Crystal	Case	Method	Remark	Isotropic component of the ⁹¹Zr hyperfine tensor [MHz]
monoclinic ZrO₂	complex formed by a Ca dopant on a Zr site and interstitial H, charge 0, spin 1/2, about C1 symmetry, nucleus: Zr with 7 O at 2.05 to 2.32 Å, 2.14 Å from the atom with the most spin	PBEsol on HSE06 geometries	this charge is never the stable one; the isotropic part is numerically unsure by about 3 MHz; the isotropic part lacks core polarization	7.35